Q: What does r²SCAN give for In<sub>2</sub>S<sub>2</sub>Se monolayer, α-In<sub>2</sub>Se<sub>3</sub> structure, sulfur-indium-selenium-indium-sulfur from the bottom (relaxation started from the polar configuration with the tetrahedral metal site below the octahedral one) (remark: not checked against measurements; another form is lower than the polar one)?
A: The calculated band gap is 1.15 eV.

Q: What does HSE06 on r²SCAN+rVV10 geometries give for wurtzite AlN with Ga on 8.33% of the cation sites and Gd on 8.33% of the cation sites (stress-free, one quasi-random Al40Ga4Gd4N48 cell, lowest unconstrained path found for polarization reversal in 48 formula units) (remark: 4f levels left out)?
A: The calculated band gap (at the transition state) is 4.29 eV.

Q: What does HSE06 on r²SCAN+rVV10 geometries give for wurtzite Al<sub>0.75</sub>Sc<sub>0.25</sub>N in which Si replaces 2.08% of the cations and C replaces 2.08% of the anions (zero stress, single Al<sub>35</sub>Sc<sub>12</sub>SiCN<sub>47</sub> SQS, lowest-energy unconstrained switching path found, 48 f.u. reversed)?
A: The calculated band gap (at the transition state) is 3.90 eV.

Task: estimate the HSE06 on r²SCAN+rVV10 geometries result for the non-polar Pbcn phase of HfO<sub>2</sub> with 6.25% of the cations replaced by Ho and 1.56% of the O sites vacant for charge compensation (0 GPa, Hf<sub>30</sub>Ho<sub>2</sub>O<sub>63</sub> quasirandom supercell, single configuration) (remark: not checked against measurements; 4f levels left out).
Answer: calculated band gap (counting any defect levels) 5.00 eV

Task: estimate the r²SCAN result for Hf<sub>0.5</sub>Zr<sub>0.5</sub>O<sub>2</sub> in the tetragonal P42/nmc structure with Lu replacing 6.25% of the cations, charge-balanced by vacancies on 1.56% of the O sites (0% biaxial strain relative to the polar phase's (111) plane, lowest-energy orientation for this phase, one Hf<sub>15</sub>Zr<sub>15</sub>Lu<sub>2</sub>O<sub>63</sub> SQS cell) (remark: not checked against measurements).
Answer: calculated band gap (counting any defect levels) 4.56 eV

Q: What does r²SCAN+rVV10 give for Hf<sub>0.5</sub>Zr<sub>0.5</sub>O<sub>2</sub> (polar orthorhombic Pca2₁) doped with Ba on 3.12% of the cation sublattice and charge-balanced by vacancies on 1.56% of O sites (-2% biaxial strain relative to the polar phase's (111) plane, lowest-energy orientation for this phase, one Zr<sub>16</sub>Hf<sub>15</sub>BaO<sub>63</sub> SQS cell) (remark: not checked against measurements)?
A: The calculated band gap (counting any defect levels) is 4.33 eV.

Q: What does G0W0@PBEsol on r²SCAN+rVV10 geometries give for the perovskite compound KNbO<sub>3</sub> (film orientation: (111), biaxial strain: 0%, space group: Cm, No. 8) (remark: not checked against measurements; functionals give different space groups)?
A: The calculated band gap is 3.83 eV.

Q: What does HSE06 on r²SCAN+rVV10 geometries give for wurtzite ZnO with Se on 2.08% of the anion sites (stress-free, Zn48O47Se cell, uniform polarization reversal through the layered hexagonal structure)?
A: The calculated band gap (at the transition state) is 2.17 eV.

Q: What does r²SCAN+rVV10 give for wurtzite GaN co-doped with Mg (16.7% of cation sites) and Hf (16.7% of cation sites) ((0001) film, in-plane biaxial strain 0%, a single quasi-random Ga<sub>32</sub>Mg<sub>8</sub>Hf<sub>8</sub>N<sub>48</sub> configuration) (remark: the same calculation in HSE06 missed its lab check)?
A: The calculated band gap (counting any defect levels) is 2.10 eV.

Task: estimate the HSE06 on r²SCAN+rVV10 geometries result for wurtzite AlN co-doped with Zn (16.7% of cation sites) and Hf (16.7% of cation sites) ((0001)-oriented film at +2% epitaxial strain, biaxial, one Al<sub>32</sub>Zn<sub>8</sub>Hf<sub>8</sub>N<sub>48</sub> special quasirandom structure, uniform switching through the hexagonal layered (h-BN-type) phase).
Answer: calculated band gap (at the transition state) 1.98 eV

Q: What does HSE06 on r²SCAN+rVV10 geometries give for a bilayer of MoSiGeN4 (N-Si-N-Mo-N-Ge-N from the bottom) on MoSiGeN4 (N-Ge-N-Mo-N-Si-N from the bottom) in AbBcBbA CbBaBbC stacking (stacking written from the bottom layer up, anion sites capitalized) (remark: not checked against measurements)?
A: The calculated band gap is 1.86 eV.

Task: estimate the HSE06 on r²SCAN+rVV10 geometries result for Hf<sub>0.5</sub>Zr<sub>0.5</sub>O<sub>2</sub> (polar orthorhombic Pca2₁) doped with Sr on 6.25% of the cation sublattice and charge-balanced by vacancies on 3.12% of O sites ((001) film, in-plane biaxial strain +2%, a single quasi-random Hf<sub>15</sub>Zr<sub>15</sub>Sr<sub>2</sub>O<sub>62</sub> configuration) (remark: not checked against measurements).
Answer: calculated band gap (counting any defect levels) 5.01 eV

Q: What does r²SCAN give for antipolar o-Hf<sub>0.75</sub>Zr<sub>0.25</sub>O<sub>2</sub> (Pbca) with 6.25% La cation substitution compensated by 1.56% vacancies on the O sublattice (0 GPa, Hf<sub>23</sub>Zr<sub>7</sub>La<sub>2</sub>O<sub>63</sub> quasirandom supercell, single configuration) (remark: not checked against measurements)?
A: The calculated band gap (counting any defect levels) is 4.18 eV.